r2SCAN+rVV10 with HSE06 band edges run on hexagonal GaN(11-20) covered by TbZn(110) (remark: this method failed a lab check: a barrier's change between two metals on one substrate; 4f levels left out) finished: Schottky barrier to the conduction band = 1.12 eV, Schottky barrier to the valence band = 2.08 eV
r²SCAN run on WRe3CoIr3 (P-6m2, #187) finished: heat of formation = -0.1 eV per atom
r²SCAN run on Ti2SnO (P63/mmc, #194) finished: magnetic moment = 0.0 μ_B/atom
r2SCAN+rVV10 run on Al(111) on GaSb(110) (remark: this method failed a lab check: work of separation) finished: work per unit area to separate the interface into two free surfaces = 0.876 J m-2
r2SCAN+rVV10 with HSE06 band edges run on HgF2(110)/perovskite CaSnO3(100) stack finished: VBM of HgF2 relative to CaSnO3 = -1.69 eV, CBM of HgF2 relative to CaSnO3 = -3.41 eV
r2SCAN+rVV10 run on Fm-3m SrF2(111) on Pnma SrY2O4(001) finished: work per unit area to separate the interface into two free surfaces = 0.871 J m-2, closest atomic contact across the interface = 2.39 angstrom, dipole-induced potential shift at the interface = -0.0234 eV
r2SCAN+rVV10 run on Mo5Si3(110) on W5Si3(110) finished: work per unit area to separate the interface into two free surfaces = 5.61 J m-2, closest atomic contact across the interface = 2.51 angstrom, contact potential difference Φ(Mo5Si3) − Φ(W5Si3) = 0.187 eV
r2SCAN+rVV10 with HSE06 band edges run on SrCu2O2(100) covered by Ru(10-11) (remark: this method failed a lab check: a barrier's change between two metals on one substrate) finished: Schottky barrier to the conduction band = 1.63 eV, Schottky barrier to the valence band = 1.47 eV
r2SCAN+rVV10 run on CuAl2(110) on AlGaN2(100) [wurtzite (11-20)] finished: closest atomic contact across the interface = 1.86 angstrom, dipole-induced potential shift at the interface = 0.212 eV
r2SCAN+rVV10 run on Cr(110) coating on TaN-terminated TaN(11−21) (ε-TaN type) finished: reversible work per unit area to separate the interface into two free surfaces = 3.49 J m-2, effective work of adhesion min(W_sep, 2γ_metal) = 3.49 J m-2, Young's contact angle = 83.5 deg, vertical distance across the interface = 2.07 angstrom
r2SCAN+rVV10 run on Fm-3m MgO(100) on C2/m As2Te3(100) finished: work per unit area to separate the interface into two free surfaces = 0.224 J m-2, closest atomic contact across the interface = 3.33 angstrom, dipole-induced potential shift at the interface = -0.199 eV
r2SCAN+rVV10 run on Cr5B3(101) on ZnP2(001) finished: closest atomic contact across the interface = 2.13 angstrom, dipole-induced potential shift at the interface = 0.324 eV
r²SCAN run on ZrNb2AlC2 (Cmcm, #63) finished: magnetic moment = 0.0 μ_B/atom
r2SCAN+rVV10 with HSE06 band edges run on P42/mnm MgF2(100) on R-3c Al2O3(01-12) finished: VBM of MgF2 relative to Al2O3 = -2.38 eV, CBM of MgF2 relative to Al2O3 = -0.940 eV
r2SCAN+rVV10 with HSE06 band edges run on La2Zr2O7(110)/CdF2(110) stack finished: VBM of La2Zr2O7 relative to CdF2 = 1.64 eV, CBM of La2Zr2O7 relative to CdF2 = 1.96 eV
r2SCAN+rVV10 with HSE06 band edges run on Cr(110) on TiO2(110) (brookite structure) finished: Schottky barrier to the conduction band = 0.303 eV
r2SCAN+rVV10 run on P42/mnm IrO2(110) on P63/mmc BN(0001) finished: closest atomic contact across the interface = 1.61 angstrom, dipole-induced potential shift at the interface = 0.505 eV
r2SCAN+rVV10 with HSE06 band edges run on AlGaN2(110) [wurtzite (10-10)] covered by Zn(0001), coincidence cell 3 (remark: this method failed a lab check: a barrier's change between two metals on one substrate) finished: Schottky barrier to the conduction band = 1.94 eV, Schottky barrier to the valence band = 2.45 eV
r²SCAN run on BeGa2SnP4 (I-42m) finished: shear modulus = 56 GPa, elastic modulus = 138 GPa
r²SCAN run on V2ReCo (Fm-3m, #225) finished: heat of formation = -0.3 eV per atom
HSE06 + SOC run on GaAs0.6875Sb0.3125/In0.1875Al0.3125Ga0.5As, (001) orientation, at the in-plane lattice constant of In0.25Al0.75As finished: CBM of In0.1875Al0.3125Ga0.5As relative to GaAs0.6875Sb0.3125 = 0.0857 eV, VBM of GaAs0.6875Sb0.3125 relative to In0.1875Al0.3125Ga0.5As = 0.496 eV, calculated bandgap of GaAs0.6875Sb0.3125 = 0.834 eV, calculated bandgap of In0.1875Al0.3125Ga0.5As = 1.42 eV
r2SCAN+rVV10 run on SnTe(100) on MnTe(10-10) finished: work per unit area to separate the interface into two free surfaces = 0.279 J m-2, closest atomic contact across the interface = 3.61 angstrom, dipole-induced potential shift at the interface = -0.164 eV
r2SCAN+rVV10 run on FeCo(110) on CaH2(011) finished: closest atomic contact across the interface = 1.72 angstrom, dipole-induced potential shift at the interface = 2.41 eV
r2SCAN+rVV10 run on hexagonal La(0001) on tetragonal GeO2(110) finished: closest atomic contact across the interface = 2.37 angstrom, dipole-induced potential shift at the interface = -2.51 eV
r2SCAN+rVV10 run on CaTiO3(010) on ZnGa2S4(100) finished: work per unit area to separate the interface into two free surfaces = 0.346 J m-2, closest atomic contact across the interface = 2.85 angstrom, dipole-induced potential shift at the interface = -0.527 eV
r²SCAN run on Hf7SiO16 (P-4m2, #115) finished: calculated band gap = 4.7 eV
r2SCAN+rVV10 with HSE06 band edges run on CdF2(111) covered by NbP(103) (remark: this method failed a lab check: a barrier's change between two metals on one substrate) finished: Schottky barrier to the conduction band = 0.393 eV, Schottky barrier to the valence band = 4.83 eV
r2SCAN+rVV10 run on InGaAs2(100) [zincblende (110)] on AlInAs2(100) [zincblende (110)] finished: work per unit area to separate the interface into two free surfaces = 1.73 J m-2, closest atomic contact across the interface = 2.45 angstrom, dipole-induced potential shift at the interface = 0.0421 eV
r2SCAN with HSE06 band edges run on InAlP2(110)/Eu interface (remark: this method failed a lab check: a barrier's change between two contacts on one III–V crystal; this method failed a lab check: a barrier's change between two nitrides or other such compounds on Si or Ge) finished: Schottky barrier to the conduction band = 0.740 eV, Schottky barrier to the valence band = 1.49 eV
r2SCAN+rVV10 with HSE06 band edges run on SrTe(100)/Sr4As2O(001) stack, coincidence cell 2 finished: VBM of SrTe relative to Sr4As2O = -0.659 eV, CBM of SrTe relative to Sr4As2O = -0.209 eV
r2SCAN+rVV10 run on MgBr2(0001) on HgCdTe2(100) [zincblende (110)], coincidence cell 4 finished: work per unit area to separate the interface into two free surfaces = 0.147 J m-2, closest atomic contact across the interface = 3.82 angstrom, dipole-induced potential shift at the interface = -0.0575 eV
r2SCAN with HSE06 band edges run on Dy on GaP(110) (remark: this method failed a lab check: a barrier's change between two contacts on one III–V crystal; this method failed a lab check: a barrier's change between two nitrides or other such compounds on Si or Ge; 4f levels left out) finished: Schottky barrier to the conduction band = 1.29 eV, Schottky barrier to the valence band = 0.948 eV